Simulation summary

| Crystal | Space group | Case | Theory | Lowest optical phonon at the zone centre (negative if imaginary) [cm⁻¹] |
|---|---|---|---|---|
| CH3SiNO | Pnma | at 6 GPa | MACE-MPA-0+D3(BJ) (machine-learned potential) | 75.85 |